Simulation summary

cubic Rb₂KCoH₆ [Fm3̄m]
functional: r2SCAN + spin-orbit coupling
r2SCAN-calculated gap including spin-orbit effects: 2.38 eV

monoclinic Na₄Sn₃S₈ [C2/c]
functional: r2SCAN + spin-orbit coupling
r2SCAN-calculated gap including spin-orbit effects: 2.16 eV